Calculated properties

InGaZnO₄ quenched into the amorphous state at 3 K ps⁻¹, O atom (neighbours Ga at 1.85 Å (which has 3 O), In at 2.19 Å (5 O), In at 2.20 Å (6 O); 3.21 Å from the defect) at an O vacancy (charge +1; the missing O was bonded to 1 Ga and 3 Zn; nearest metals Ga at 1.9 Å, Zn at 2.1 Å, Zn at 2.8 Å, Zn at 3.1 Å and Ga at 3.3 Å); HSE06 on r2SCAN geometries (remark: a learned potential made the glass; it may ionize in a larger cell; this form is never the stable one in HSE06); local s spin magnetization inside the PAW sphere: 0.005 electrons; α minus β p-electron population in the atom's PAW sphere: 0.052 electrons